The (010) face of CoFe3 [Cmmm, no. 65] (thickness t = 4.0 Å) was studied in DFT (PBE), where its surface energy σ equals 2.34 J/m2.
Within PBE+D3(BJ), RuOCl2 [Immm, no. 71] is found to have a Fermi velocity averaged over the Fermi surface of 7.005 10⁵ m/s.
Within DFT (PBEsol), a neutral Te-site vacancy (next to 3 Cd and 1 Mn) in MnCdTe2 [Cm, no. 8] (32-atom supercell) is found to have a total magnetization of the cell of 0.000 μB and a largest atomic spin magnetic moment of 4.136 μB.
Within PBEsol+D3, CuAu-ordered Ga2AsP [P-4m2] is found to have a bulk modulus K of 82 GPa.
ordered Mg0.5Cd0.25Zn0.25O [P4mm, no. 99] was studied in MACE-MPA-0 (machine-learned potential), where its VRH shear modulus G equals 47.79 GPa, its Hill-averaged Young's modulus equals 126.6 GPa, its C11 equals 267.8 GPa, its C12 equals 79.54 GPa, its C13 equals 109.6 GPa and its C33 equals 103.8 GPa.
layered CoLiO2 [R-3m, no. 166] was studied in DFT (PBEsol) (remark: doubtful), where its calculated minimum direct band gap equals 1.017 eV.
Sb on the Te site (next to 3 Pt) in PtHfSe2Te2 [P3m1, no. 156] (on 1 of 8 sublattice sites) was studied in r2SCAN+D3(BJ)-ATM, where its electronic DOS in a window of about ±0.4 eV centered on the Fermi energy equals 0.250 states/eV per atom.
Pb2TiSnO6 [Fm-3m] was studied in DFT (PBE), where its frequency of the highest optical mode at Γ in the computed cell equals 768.1 cm^-1, its VRH shear modulus G equals 41.25 GPa, its Hill-averaged Young's modulus equals 113.9 GPa, its C11 equals 262.5 GPa, its C12 equals 106.9 GPa and its C44 equals 26.20 GPa.
WSeS [P-3m1, no. 164] was studied in PBE+D3(BJ), where its unit-cell edge length a equals 3.214 angstrom and its unit cell dimension c equals 24.94 angstrom.
The (010) surface of TaNbAsP [Imm2] (8.5 Å film) was studied in DFT (PBEsol), where its electronic DOS in a window of about ±0.2 eV centered on the Fermi energy equals 0.713 states/eV per atom.
ordered Zr0.5Ti0.5W6 [Cmmm, no. 65] was studied in r2SCAN meta-GGA, where its electronic DOS in a window of about ±0.4 eV centered on the Fermi energy equals 0.542 states/eV per atom and its mixing energy relative to TiW6 and ZrW6 in the Fmmm structure equals 2.339 meV/atom.
The (100) face of SnSi2 [C2/m, no. 12] (18.5 Å thick hydrogen-passivated film) was studied in DFT (PBE), where its centre-to-centre vertical distance between the film's highest and lowest atoms other than hydrogen equals 16.29 angstrom and its shortest distance between non-H atoms equals 2.353 angstrom.